Computed values

## Hf9HgSn2 (P4/mmm)
r²SCAN, for its lowest face results
γs: 1.63 J/m^2
Φ: 4.16 eV